{"formula": "ThAu2Ge2", "sg": "C2/m", "xc": "DFT (r2SCAN)", "net magnetic moment μ [μB per atom]": 0.0}
{"formula": "KFeS2", "sg": "P21/c", "xc": "DFT (r2SCAN)", "net magnetic moment μ [μB per atom]": 0.0}
{"formula": "MgTiNb2S6", "sg": "R-3", "xc": "DFT (r2SCAN)", "net magnetic moment μ [μB per atom]": 0.0}
{"formula": "Ti2Ni5Pt", "sg": "Ama2", "xc": "DFT (r2SCAN)", "net magnetic moment μ [μB per atom]": 0.0}